Simulation summary

## ordered TaAs₀.₇₅P₁.₂₅ (P1)
r2SCAN results
P–neighbour distance averaged over the 5 closest atoms: 2.612 Å

## ordered CuTi₂Sb₀.₅P₂.₅ (Fmm2)
r2SCAN results
P–neighbour distance averaged over the 5 closest atoms: 2.555 Å